DFT results

rev-vdW-DF2 gives TaWPtS6 (space group Cm, monoclinic) a calculated band gap of 0.0 eV.

PBEsol gives La3Cu (space group P4/mmm) a calculated band gap of 0.0 eV.

HSE06 gives AuSnSb (space group P-43m, cubic) a calculated band gap of 0.0 eV.

HSE06 gives LiAuBr2 (space group R-3m, rhombohedral) a calculated band gap of 3.9 eV.

HSE06 predicts that Li6Si (space group R-3m, rhombohedral) has a calculated band gap of 0.0 eV.

BEEF-vdW predicts that Hf2NbGe2 (space group P4/mbm, tetragonal) has a calculated band gap of 0.0 eV.

HSE06 gives Sc2CoRh3Sn2 (space group Fmmm) (-1.5% uniaxial strain along [100]) a calculated band gap of 0.0 eV.

TASK predicts that Ga2Al4As3N3 (space group P3m1) has a calculated band gap of 0.0 eV.

DD-RSH-CAM gives ordered Rb2Te0.5S0.5Se2 (space group Cm, monoclinic) (biaxially strained by +2.4% in the (100) plane) a calculated band gap of 2.3 eV.

HSE06 gives BaPb2Hf3O9 (space group Cmmm, orthorhombic) a calculated band gap of 4.5 eV.

BLYP predicts that TiRhAgSn (space group F-43m, cubic) has a calculated band gap of 0.0 eV.

HSE06 gives Au8Zn2Cd (space group C2/m, monoclinic) a calculated band gap of 0.0 eV.

HSE06+D3(BJ) gives Se (space group C2221) a calculated band gap of 1.6 eV. Measurements on Se (hexagonal, P3121) find a band gap of 1.74 eV (300 K, direct).

r²SCAN gives CuNiCl3I (space group P1, triclinic) (remark: not the ground state) a calculated band gap of 0.0 eV.

TPSS predicts that Zr3Ir2PdAl3 (space group P-62m, hexagonal) (in the Zr3Co2PdAl3 lattice) has a calculated band gap of 0.0 eV.

PBEsol predicts that Sc3CoAl (space group P6_3/mmc, hexagonal) has a calculated band gap of 0.0 eV.

LDA predicts that WMo2S2Se2Te2 (space group P3m1, trigonal) (ordered P3m1 structure with 0% unlike-atom pairs) has a calculated band gap of 0.0 eV.

WC predicts that B5N4As (space group Imm2, orthorhombic) has a calculated band gap of 0.0 eV.

PBEsol+DMFT predicts that RuAu4Cu3 (space group Pmmm) has a calculated band gap of 0.0 eV.

PBEsol gives Sr2AlTaO6 (space group P4/mmm, tetragonal) (ordered P4/mmm structure with 67% unlike-atom pairs) a calculated band gap of 2.7 eV.

DD-PBE0 gives ordered Ba0.5Sr0.5HfO3 (space group Fm-3m, cubic) a calculated band gap of 5.8 eV.

HSE06 gives ordered Mg0.25Zn0.75Se0.25Te0.75 (space group R3m, rhombohedral) a calculated band gap of 2.4 eV.

N12-SX predicts that Ba2ZnAsSb (space group Cmc2_1, orthorhombic) has a calculated band gap of 0.6 eV.

HSE06 gives Au2HgSiSe3Te (space group Cm) a calculated band gap of 0.4 eV.